Calculated properties

According to RPBE//r²SCAN+rVV10, the reaction O-La(C5H5)2* + O3 → O-La(C5H5)(C5H5O3)* (oxidant's insertion; following O-H* + LaCp3 → O-La(C5H5)2* + CpH; the grafted La is bonded to two O and two OH of the surface) on SiO2(101) surface (α-cristobalite) bearing 4.9 OH/nm² as single silanols (1.63 nm² cell) (remark: not checked against measurements; one determinant describes ozone poorly; other bonds change too) has an activation barrier from an intermediate of 0.81 eV, a TS energy vs. separated reactants of 0.33 eV and an Ea,rev (from an intermediate) of 0.66 eV.

At the RPBE//r²SCAN+rVV10 level, the reaction Ge-H* + SiH2Cl2 → Ge-Cl* + SiH3Cl (ligand's swap with surface hydrogen) on Ge(100)-(2×1)-H with singly H-terminated dimer atoms (1.28 nm² cell) (remark: not checked against measurements) shows an energy barrier measured from the adsorbed state of 1.44 eV, a TS energy vs. separated reactants of 1.69 eV, an Eb,rev referenced to the adsorbed products of 1.39 eV and a maximum uphill energy along the full pathway through desorption, from any state to any later one of 1.69 eV.

At the rev-vdW-DF2//r²SCAN+rVV10 level, the reaction Co(CO)3(NO) → Co(CO)2(NO)* + CO (neutral ligand's displacement) on β-Si3N4(0001) with 6.0 NH2 and 6.0 NH per nm² (1.50 nm² cell) (remark: not checked against measurements; a higher saddle may lie on the way) shows an energy barrier measured from the adsorbed state of 1.06 eV, a TS energy vs. separated reactants of 0.74 eV, an Eb,rev referenced to the adsorbed products of 0.59 eV and a maximum uphill energy along the full pathway through desorption, from any state to any later one of 1.06 eV.

At the RPBE//r²SCAN+rVV10 level, the reaction Ti(NMe2)4 → Ti(NMe2)3* + NMe2* (dissociative adsorption) on clean Si(100)-p(2×2) with buckled dimers (1.18 nm² cell) (remark: r2SCAN+rVV10 missed its lab check on barriers; a lower path may exist; crowded by its periodic images) shows an energy barrier measured from the adsorbed state of 0.33 eV.